Q: What does LAK on r2SCAN geometries give for a Ga atom (bonded to 5 O at 1.83 to 2.21 Å) in a-InGaZnO₄ model prepared by cooling at 3 K/ps (non-defective cell, melt-quench realization 1) (remark: such values missed their lab check; a learned potential made the glass)?
A: The quadrupole coupling C_Q of ⁷¹Ga is -13.2 MHz.